Calculated properties

| formula | system | theory | remark | result |
|---|---|---|---|---|
| non-crystalline Al2O3 with 7.2 surface OH groups per square nanometer | reaction C3H9OSi* + H2 → C3H10OSi + H* at a full inhibitor layer of hexamethyldisilazane (bound by SiMe3(NHSiMe3) + H* → SiC3H9* + SiC3H11N; 2.7 per nm²), A = 1.11 nm², P = 10 Pa | transition-state theory on r2SCAN+rVV10 | this method missed its lab check on layers' densities and losses; one patch of a glass that a learned potential made; the slab has a lower form | log10(r_net / s⁻¹) per site at 150 °C, competing reactions neglected -19.4; log10(r_net / s⁻¹) per site at 250 °C, competing reactions neglected -14.2; log10(r_net / s⁻¹) per site at 350 °C, competing reactions neglected -11.0; log10(r_net / s⁻¹) per site at 450 °C, competing reactions neglected -9.1 |
| non-crystalline TiO2 with 4.1 surface OH groups per square nanometer | reaction Ru(tmm)(CO)3 → Ru(tmm)(CO)2* + CO (Ru(tmm)(CO)3 = tricarbonyl(trimethylenemethane)ruthenium) at a full inhibitor layer of acetylacetone (enol) (bound by Hacac + OH* → C5H7O2* + H2O; 2.0 per nm²), less one molecule per cell,, A = 1.46 nm², P = 10 Pa | transition-state theory on r2SCAN+rVV10 | not checked against measurements; from a constrained structure, not a true saddle; one patch of a glass that a learned potential made; with estimated vibrations | log10(r_net / s⁻¹) per site at 150 °C, competing reactions neglected -15.0; log10(r_net / s⁻¹) per site at 250 °C, competing reactions neglected -12.3; log10(r_net / s⁻¹) per site at 350 °C, competing reactions neglected -10.5 |
| non-crystalline SiO2 with 4.1 surface OH groups per square nanometer | reaction O-[C5H13O2Si]* + Mo(NtBu)2(NMe2)2 → O-Mo(NtBu)2(NMe2)* + [C5H13O2Si]NMe2 (Mo(NtBu)2(NMe2)2 = bis(tert-butylimido)bis(dimethylamido)molybdenum) at a full inhibitor layer of trimethoxy(propyl)silane (bound by Si(nPr)(OMe)3 + H* → SiC5H13O2* + CH4O; 2.8 per nm²), A = 1.45 nm², P = 10 Pa | transition-state theory on r2SCAN+rVV10 | not checked against measurements; from a constrained structure, not a true saddle; one patch of a glass that a learned potential made; the final products' energy is unknown; the slab has a lower form; with estimated vibrations | log10(r_net / s⁻¹) per site at 150 °C, competing reactions neglected -55.8; log10(r_net / s⁻¹) per site at 250 °C, competing reactions neglected -46.7; log10(r_net / s⁻¹) per site at 350 °C, competing reactions neglected -40.5 |
| clean (0001) facet of Ru | reaction [CH3S]* + Ru(tmm)(CO)3 → [CH3S]Ru(tmm)(CO)2* + CO (Ru(tmm)(CO)3 = tricarbonyl(trimethylenemethane)ruthenium) at a full inhibitor layer of methanethiol (bound by MeSH → CH3S* + ½ H2; 6.3 per nm²), less one molecule per cell,, A = 1.57 nm², P = 10 Pa | transition-state theory on optB88-vdW//r2SCAN+rVV10 | not checked against measurements; a spectator ligand has slipped on or left its metal; from a constrained structure, not a true saddle; the product can fall back, so it assumes a further step that takes 1 s; the separated products may be too high; with estimated vibrations | log10(r_net / s⁻¹) per site at 150 °C, competing reactions neglected -7.5; log10(r_net / s⁻¹) per site at 250 °C, competing reactions neglected -6.0; log10(r_net / s⁻¹) per site at 350 °C, competing reactions neglected -5.0 |
| clean (110) facet of W | reaction [C5H7O2]* + Mo(CO)6 → [C5H7O2]Mo(CO)5* + CO at a full inhibitor layer of acetylacetone (enol) (bound by Hacac → C5H7O2* + ½ H2; 2.7 per nm²), A = 1.48 nm², P = 10 Pa | transition-state theory on rev-vdW-DF2//r2SCAN+rVV10 | not checked against measurements; with estimated vibrations | log10(r_net / s⁻¹) per site at 150 °C, competing reactions neglected -23.4; log10(r_net / s⁻¹) per site at 250 °C, competing reactions neglected -19.4; log10(r_net / s⁻¹) per site at 350 °C, competing reactions neglected -16.7 |
| a-Si3N4 slab terminated by NH2 (4.3 nm⁻²) and NH (4.3 nm⁻²) | reaction N-H* + MoCl5 → N-MoCl4* + HCl at a full inhibitor layer of acetic acid (bound by AcOH + NH2* → C2H3O2* + NH3; 4.3 per nm²), less one molecule per cell,, A = 1.16 nm², P = 10 Pa | transition-state theory on HSE06-D3(BJ)//r2SCAN+rVV10 | not checked against measurements; a higher saddle may lie on the way; from a constrained structure, not a true saddle; its edge-sharing tetrahedra may be unusually reactive; one patch of a glass that a learned potential made; the by-product is still bonded; the slab has a lower form; with estimated vibrations | log10(r_net / s⁻¹) per site at 250 °C, competing reactions neglected 4.1; log10(r_net / s⁻¹) per site at 400 °C, competing reactions neglected 4.1; log10(r_net / s⁻¹) per site at 550 °C, competing reactions neglected 3.9 |
| non-crystalline HfO2 with 6.7 surface OH groups per square nanometer | reaction C4H12NOSi* + H2 → C4H13NOSi + H* at a full inhibitor layer of bis(dimethylamino)dimethylsilane (bound by SiMe2(NMe2)2 + H* → SiC4H12N* + C2H7N; 1.7 per nm²), A = 1.19 nm², P = 10 Pa | transition-state theory on r2SCAN+rVV10 | this method missed its lab check on layers' densities and losses; one patch of a glass that a learned potential made | log10(r_net / s⁻¹) per site at 150 °C, competing reactions neglected -21.5; log10(r_net / s⁻¹) per site at 250 °C, competing reactions neglected -15.7; log10(r_net / s⁻¹) per site at 350 °C, competing reactions neglected -11.9; log10(r_net / s⁻¹) per site at 450 °C, competing reactions neglected -9.2 |
| pristine TiN(100) | reaction RuCp2 → C10H9Ru* + H* (by C-H scission, on the surface's metal atoms; RuCp2 = bis(cyclopentadienyl)ruthenium) at a full inhibitor layer of acetylacetone (enol) (bound by Hacac → C5H7O2* + ½ H2; 3.4 per nm²), A = 1.78 nm², P = 10 Pa | transition-state theory on rev-vdW-DF2//r2SCAN+rVV10 | not checked against measurements; from a constrained structure, not a true saddle; the final products' energy is unknown; with estimated vibrations | log10(r_net / s⁻¹) per site at 150 °C, competing reactions neglected -61.7; log10(r_net / s⁻¹) per site at 250 °C, competing reactions neglected -49.8; log10(r_net / s⁻¹) per site at 350 °C, competing reactions neglected -41.7 |
| clean (111) facet of Cu | reaction RuO4 → RuO3* + O* at a full inhibitor layer of butylphosphonic acid (bound by BuPO3H2 → PC4H10O3* + ½ H2; 5.4 per nm²), less one molecule per cell,, A = 1.48 nm², P = 10 Pa | transition-state theory on r2SCAN+rVV10 | not checked against measurements; from a constrained structure, not a true saddle; the adsorbed precursor is ionized, so this holds only at about one per cell; the inhibitors move aside, over an unknown barrier; the product can fall back, so it assumes a further step that takes 1 s; the reference layer relaxed to a lower form; the top may be a constrained point on the way into the layer; with estimated vibrations | log10(r_net / s⁻¹) per site at 150 °C, competing reactions neglected 3.9; log10(r_net / s⁻¹) per site at 250 °C, competing reactions neglected 3.4; log10(r_net / s⁻¹) per site at 350 °C, competing reactions neglected 2.0 |
| H-terminated Si(100)-(2×1), one H per surface dimer atom | reaction Si-H* + MoO2Br2 → Si-(MoO2Br2·H)*, A = 1.18 nm², P = 10 Pa | transition-state theory on r2SCAN+rVV10 | this method missed its lab check on sticking probabilities; the product can fall back, so it assumes a further step that takes 1 s; with estimated vibrations | log10(r_net / s⁻¹) per site at 150 °C, competing reactions neglected -7.0; log10(r_net / s⁻¹) per site at 250 °C, competing reactions neglected -8.3; log10(r_net / s⁻¹) per site at 350 °C, competing reactions neglected -9.1; log10(r_net / s⁻¹) per site at 450 °C, competing reactions neglected -9.7 |
| clean (110) facet of Mo | reaction [C5H7O2]* + Hf(NMe2)4 → NMe2* + [C5H7O2]Hf(NMe2)3* (Hf(NMe2)4 = tetrakis(dimethylamido)hafnium) at a full inhibitor layer of acetylacetone (enol) (bound by Hacac → C5H7O2* + ½ H2; 3.3 per nm²), less one molecule per cell,, A = 1.54 nm², P = 10 Pa | transition-state theory on optB88-vdW//r2SCAN+rVV10 | not checked against measurements; the product can fall back, so it assumes a further step that takes 1 s; the reference layer relaxed to a lower form; with estimated vibrations | log10(r_net / s⁻¹) per site at 150 °C, competing reactions neglected -17.0; log10(r_net / s⁻¹) per site at 250 °C, competing reactions neglected -17.5; log10(r_net / s⁻¹) per site at 350 °C, competing reactions neglected -17.7 |